When Nb2WSiGe (Pmc21) is calculated with rev-vdW-DF2 (remark: doubtful: it includes the strain energy of another functional's geometry), the ΔH_f is -0.26 eV per atom.
We ran vdW-DF on Ca3Hf2SnN6 (C2/m) and found that its electron effective mass is 0.44 m_e.
When the neutral copper vacancy (V_Cu) in intermetallic ScNi₄Cu (F4̄3m) (24-atom cell) is calculated with GGA-PBEsol, the density of states N(E) averaged over approximately E_F ± 0.4 eV is 0.961 states/eV per atom.
We ran GGA-PBEsol on a neutral Pt-on-Y antisite (6-fold site) in Y2Pt5Cu5 (Pmmm) (24-atom cell, from the pure elements) and found that its defect formation enthalpy ΔH_f is 3.65 eV.